When Sr3EuMg4Bi8 [Amm2, No. 38] is calculated with DFT (PBEsol), the ρ_calc is 7.478 g cm⁻³, the mean nearest-neighbour distance is 3.157 Å, the lattice parameter along the a axis is 6.494 Å, the unit cell dimension b is 6.494 Å, the unit-cell parameter c is 23.00 Å and the average distance d_avg from Eu to the 12 nearest atoms is 3.587 Å.

We ran HSE06 hybrid DFT on Pt2SnGeSe2 [P2_1, No. 4] and found that its ρ_calc is 10.50 g cm⁻³, its mean nearest-neighbour distance is 2.525 Å, its lattice parameter along the a axis is 6.158 Å, its unit cell dimension b is 6.128 Å, its unit-cell parameter c is 6.201 Å and its angle between the a and c axes of the conventional cell is 91.61 deg.

When TiNb5Ta2C6 [Amm2, No. 38] is calculated with r2SCAN meta-GGA, the ρ_calc is 9.062 g cm⁻³, the mean nearest-neighbour distance is 2.159 Å, the lattice parameter along the a axis is 4.459 Å, the unit cell dimension b is 8.861 Å, the unit-cell parameter c is 8.777 Å and the average distance d_avg from Ti to the 5 nearest atoms is 2.200 Å.

We ran HSE06+D3 on Sc8Se6Te5S [Pm] and found that its ρ_calc is 4.663 g cm⁻³, its mean nearest-neighbour distance is 2.704 Å, its lattice parameter along the a axis is 6.844 Å, its unit cell dimension b is 3.958 Å, its unit-cell parameter c is 19.91 Å and its angle between the a and c axes of the conventional cell is 96.75 deg.

When MoWGe2Si2 [Amm2] is calculated with r2SCAN meta-GGA, the ρ_calc is 9.373 g cm⁻³, the mean nearest-neighbour distance is 2.611 Å, the lattice parameter along the a axis is 4.619 Å, the unit cell dimension b is 13.86 Å, the unit-cell parameter c is 7.988 Å and the average distance d_avg from W to the 10 nearest atoms is 2.661 Å.

We ran HSE06+D3 on SbS2 [C2/m, No. 12] and found that its ρ_calc is 4.235 g cm⁻³, its mean nearest-neighbour distance is 2.313 Å, its lattice parameter along the a axis is 15.17 Å, its unit cell dimension b is 3.892 Å, its unit-cell parameter c is 11.82 Å and its angle between the a and c axes of the conventional cell is 123.3 deg.

We ran r²SCAN+D3(BJ) on WSeS [Cm, No. 8] and found that its ρ_calc is 8.433 g cm⁻³, its mean nearest-neighbour distance is 2.444 Å, its lattice parameter along the a axis is 5.600 Å, its unit cell dimension b is 9.694 Å, its unit-cell parameter c is 6.658 Å and its angle between the a and c axes of the conventional cell is 105.5 deg.

We ran r²SCAN+D3(BJ) on Zr2SeTe2S [Cm, No. 8] and found that its ρ_calc is 5.423 g cm⁻³, its mean nearest-neighbour distance is 2.688 Å, its lattice parameter along the a axis is 13.04 Å, its unit cell dimension b is 7.712 Å, its unit-cell parameter c is 9.218 Å and its angle between the a and c axes of the conventional cell is 133.5 deg.